Simulation summary

Within PBE, the (112̄0) face of NiFe (space group P6̄m2, hexagonal) (3.7 Å thin film) is found to have an E_vac − E_F of 3.71 eV.
Within PBEsol, the (101̄0) face of VMoN₂ (space group P3̄m1, trigonal) (4.8 Å thin film) is found to have an E_vac − E_F of 4.67 eV.
Within r2SCAN, the (110) face of Heusler LiPd₂Ge (8.5 Å thin film) is found to have an E_vac − E_F of 4.27 eV.
Within PBEsol, the (010) surface of AgAl3 (space group R-3m) (7.2 Å film) is found to have an E_vac − E_F of 4.15 eV.
Within PBE, the (010) surface of FeNiB2 (space group Amm2) (7.3 Å film) is found to have an E_vac − E_F of 4.68 eV.
Within PBEsol, the (110) face of L10 MnGa (7.6 Å thin film) is found to have an E_vac − E_F of 4.55 eV.
Within PBE, the (110) surface of RuCuAl2 (space group P4/mmm) (6.4 Å film) is found to have an E_vac − E_F of 4.71 eV.
Within PBEsol, the (100) face of CoNiB₂ (space group Pmn2₁, orthorhombic) (7.4 Å thin film) is found to have an E_vac − E_F of 5.36 eV.
Within PBE, the (110) surface of MnCuInAl (space group P4mm) (8.4 Å film) is found to have an E_vac − E_F of 4.39 eV.
Within r²SCAN+D3(BJ), the (0001) face of Li₂MgPb (space group P6₃/mmc, hexagonal) (17.3 Å thin film) (remark: doubtful: the k-mesh, or the interpolation on it, may be too coarse) is found to have an E_vac − E_F of 2.90 eV.
Within r2SCAN, the (112̄0) face of RuNiAl₆ (space group P6̄m2, hexagonal) (10.4 Å thin film) is found to have an E_vac − E_F of 4.58 eV.
The (112̄0) face of Si₄C (space group R3m, rhombohedral) (7.0 Å thin film) was studied in PBEsol, where its E_vac − E_F equals 4.92 eV.
A nanosheet of GeBiSbSe₄ (space group R3m, rhombohedral) (2L) was studied in rev-vdW-DF2 (remark: doubtful), where its E_vac − E_F equals 4.60 eV.
Within PBE, the (112̄0) face of BaNa₉ (space group P6̄m2, hexagonal) (3.9 Å thin film) is found to have an E_vac − E_F of 2.72 eV.
The (112̄0) face of EuGe2-type calcium disilicide (5.8 Å thin film) was studied in PBE, where its E_vac − E_F equals 4.23 eV.
Within r2SCAN, the (112̄0) face of TaNbC₂ (space group P6̄m2, hexagonal) (9.2 Å thin film) is found to have an E_vac − E_F of 4.04 eV.
Within r²SCAN+rVV10, the (010) surface of NiSi (space group Pmmn) (14.6 Å film) is found to have an E_vac − E_F of 4.98 eV. When NiSi (Pnma) is measured, the work function is 4.7 eV.
Within PBEsol, the (112̄0) face of ZrNbC₂ (space group R3̄m, rhombohedral) (8.0 Å thin film) is found to have an E_vac − E_F of 3.55 eV.
Within rev-vdW-DF2, the (11-20) surface of CoNiSi4 (space group R-3m) (7.5 Å film) is found to have an E_vac − E_F of 5.08 eV.
The (110) face of MoNiSi (space group F4̄3m, cubic) (5.9 Å thin film) was studied in BLYP, where its E_vac − E_F equals 4.10 eV.
Within r2SCAN, the (001) face of Ti₂NbN₃ (space group Immm, orthorhombic) (18.2 Å thin film) is found to have an E_vac − E_F of 3.32 eV.
A thin film exposing the (001) face of Mg₂ZnO₃ (roughly 9 Å in thickness, a {110} face of the cubic parent, outermost magnesium substituted with copper) was studied in LDA, where its E_vac − E_F equals 6.03 eV.
A sheet of 1T-TiSe2 (space group P-3m1) (1 layer) was studied in r²SCAN+rVV10, where its E_vac − E_F equals 5.44 eV.
A nanosheet of FeCoSeTe (space group Pmm2, orthorhombic) (2L) was studied in rev-vdW-DF2 (remark: doubtful), where its E_vac − E_F equals 4.02 eV.
The (0001) face of SnGe (space group R3̄m, rhombohedral) (14.1 Å slab, dangling bonds saturated with H) was studied in PBEsol, where its E_vac − E_F equals 4.45 eV.
The (11-20) surface of CuZnSe2 (space group R3m) (5.8 Å film) was studied in r2SCAN, where its E_vac − E_F equals 5.84 eV.
Within r²SCAN+D3(BJ)-ATM, a sheet of TiSnS2Se2 (space group Pm) (1 layer) (remark: doubtful) is found to have an E_vac − E_F of 6.07 eV.
The (11-20) surface of AgIn (space group P-6m2) (6.5 Å film) was studied in WC, where its E_vac − E_F equals 4.03 eV.
Within PBEsol, the (100) face of gamma-TiCu (6.2 Å thin film) is found to have an E_vac − E_F of 3.66 eV.
The (112̄0) face of Pb₂SSe (space group R3̄m, rhombohedral) (6.4 Å thin film) was studied in PBE, where its E_vac − E_F equals 4.10 eV.
Within LDA, the (100) face of C54 titanium digermanide (3.8 Å thin film) is found to have an E_vac − E_F of 4.38 eV.
The (010) face of WMoSi₄ (space group Cmmm, orthorhombic) (11.7 Å thin film) was studied in PBEsol, where its E_vac − E_F equals 4.59 eV.